Computed values

Formula & Case & Functional & Remark & Result \\
\hline
amorphous oxide of In and Zn in the atomic ratio 1:5 & O atom (neighbours Zn at 1.94 Å (which has 4 O), Zn at 1.95 Å (4 O), Zn at 1.97 Å (3 O), Zn at 2.01 Å (3 O); 2.65 Å from the defect) at an O vacancy (charge 0; the missing O was bonded to 4 Zn; nearest metals Zn at 1.5 Å, Zn at 1.8 Å, Zn at 2.0 Å, Zn at 2.4 Å and Zn at 3.2 Å) & r2SCAN ΔSCF & not checked against measurements; a learned potential made the glass & core-level O 1s binding-energy shift (relative to its element's mean in the defect-free film) 0.18 eV \\
orthorhombic Hf0.5Zr0.5O2(100) film on an amorphous Al2O3 substrate & O atom (bonded to 2 Al at 1.77 to 1.93 Å and 1 Zr at 2.15 Å; 2.4 Å from the defect's centre; 1.0 Å into the amorphous Al2O3 from the interface) at interstitial H (charge -1; 2.3 Å into the amorphous Al2O3 from the interface) in a stack & HSE06 ΔSCF & atoms' shifts narrowly missed their lab check; one small model of the interface; the alloy is an ordered stand-in; includes a wider rearrangement of the stack; atoms move off their sites & core-level O 1s binding-energy shift (relative to the same atom without the defect) -0.16 eV \\
A-type La2O3 & Sn atom occupying a La lattice site (SnLa), charge -1, atom: O with 1 Sn at 2.19 Å and 3 La at 2.39 Å, 2.2 Å from the defect & HSE06 ΔSCF on r2SCAN geometries & such values missed their lab check & core-level O 1s binding-energy shift (relative to the same site in the perfect crystal) 0.07 eV; core-level O 1s binding-energy shift (relative to the mean over O's sites in the perfect crystal) 0.20 eV \\
bare cubic TaN(100), distorted & O atom (in CO; bonded to C, and to Ta of the surface) of reacted CO (turned into CNO (with N from the slab, on Ta)), coverage 0.65 per nm² & PBEsol ΔSCF on r2SCAN+rVV10 geometries & not checked against measurements; the thin slab distorts; the surface is metastable, as it has a lower form; includes a rearrangement of the slab; the slab is probably too thin, so it may be 0.4 eV off; other products may be lower & core-level O 1s binding-energy shift (relative to O bonded to C in gaseous CO, after adding the adsorbate-free surface's work function) -5.71 eV \\